Computed values

r2SCAN run on TiSi2 (Fddd), Ta on Ti's site at the stacking fault on (001), with a shift of 1/4[110], axes b < a < c finished: Bader charge of Ta at the site nearest the fault plane = 0.88 e, shortest interatomic distance from Ta at the site adjacent to the fault plane (closest site) = 2.585 Å, Q_Bader(Ta), far from the fault = 0.88 e, dNN(Ta) far from the fault = 2.581 Å, defect relaxation volume away from the fault, in the bulk-like region = 1.0 Å³
r2SCAN run on CoSi2 (Fm-3m), Ta on Si's site finished: QTAIM atomic charge q(Ta) = 1.36 e, Ta magnetic moment = 0.0 μB, Ω_rel = 8.7 Å³, d_min(Ta-Co) = 2.36 Å, d_min(Ta-Si) = 2.71 Å
r2SCAN on r2SCAN+rVV10 geometries run on amorphous Al2O3 with 7.2 OH per nm², Ta atom (bonded to 5 Cl, and to O of the surface) of intact adsorbed TaCl5, coverage 0.90 per nm² (remark: one small patch, and a learned potential made the glass; the surface is metastable, as it has a lower form; a bond of the surface opens) finished: Ta Bader charge (ground state) = 2.64 e, q_Bader(Ta) with the core hole (hole charge included) = 2.38 e, number of electrons gained by the adsorbate on core-hole formation from Bader analysis, which overestimates the charge transfer = 0.32
r2SCAN on r2SCAN+rVV10 geometries run on clean, distorted cubic TaN(100) surface, surface Ta atom (bonded to 5 N, and to O of the adsorbate; 0.5 Å below the adsorbate-free surface's top heavy atom) beside reacted acetic acid (split into C2H3O (on Ta) and OH (on Ta)), adsorption density 0.65 nm⁻² (remark: the thin slab distorts; the surface is metastable, as it has a lower form; other products may be lower) finished: Ta Bader charge (ground state) = 2.28 e, q_Bader(Ta) with the core hole (hole charge included) = 1.79 e